Computed values

fluorinated m-HfO2(-111) slab with 18.3 F atoms per nm² of surface, surface Hf atom (bonded to 4 F and O, and to 2 N of the adsorbate; 0.4 Å above the adsorbate-free surface's top heavy atom) beside intact adsorbed Ta(NMe2)5, surface coverage 0.76 nm⁻² by r2SCAN ΔSCF on r2SCAN+rVV10 geometries (remark: its lab check passed, but had no case like this; the surface is metastable, as it has a lower form; a bond of the surface opens; less sure for a transition metal in a compound) → binding energy offset of the hafnium 4f7/2 photoemission peak from the substrate's own peak 0.75 eV, initial-state term of ΔEB(Hf 4f7/2) relative to the substrate line 0.47 eV, screening component of the substrate-referenced hafnium 4f7/2 binding-energy shift 0.28 eV